| Formula | Space group | System | Functional | Remark | Work function [eV] |
|---|---|---|---|---|---|
| Sn₅Se₄ | P2₁/c, monoclinic | (010)-oriented surface, 5.7 Å thick film | HSE06 | - | 4.6 |
| Ag₄CuZn₅ | P4/mmm, tetragonal | (110)-oriented surface, 8.4 Å thick film | HISS | - | 4.5 |
| RuIr₄ | I4/m, tetragonal | (100)-oriented surface, 12.1 Å thick film | LDA | - | 5.4 |
| Hf₂TiSe₄Te₂ | Cm, monoclinic | freestanding sheet, 2L | optB88-vdW | doubtful | 5.2 |
| Zr₂TaSnSe₈ | - | neutral tin on the selenium site (Sn_Se) (site 7 of 8) in a sheet, supercell size: 36 atoms | r2SCAN | doubtful | 5.0 |
| Ca₄YSe₅ | I4/m, tetragonal | (110)-oriented surface, 13.0 Å thick film | HSE06 | doubtful | 1.9 |
| Ag5Cu | P-3m1 | (10-10) surface, 12.3 Å film | HSE12s | - | 4.1 |
| EuZn₂Sn₂ | P4/nmm, tetragonal | (100)-oriented surface, 6.8 Å thick film | HSE06 | - | 4.2 |
| SrAu₅Ga | I4̄m2, tetragonal | (100)-oriented surface, 7.1 Å thick film | HSE06 | - | 4.4 |
| Ag3Sn | - | (100) film, about 9 Å thick ({11-20} on the underlying hexagonal axes), with Pd for the outermost Ag | r2SCAN | - | 4.6 |
| PtCuAl | P-3m1 | (11-20) surface, 8.5 Å film | PBEsol | doubtful | 5.0 |
| RuRh₂Pd | P4/mmm, tetragonal | (110)-oriented surface, 5.7 Å thick film | r2SCAN | - | 4.9 |
| MoGe2 | P6222 | (0001) surface, 6.7 Å film | PBEsol | - | 4.4 |
| ZrTiN | Pmmn | (010) surface, 10.3 Å film | rMS-RPBEl | - | 2.9 |
| Ni₂AgCu₅ | Pmm2, orthorhombic | (110)-oriented surface, 4.2 Å thick film | GAM | - | 4.6 |
| MgSc6Ir5 | Immm | (001) surface, 20.6 Å film | PBEsol | - | 3.8 |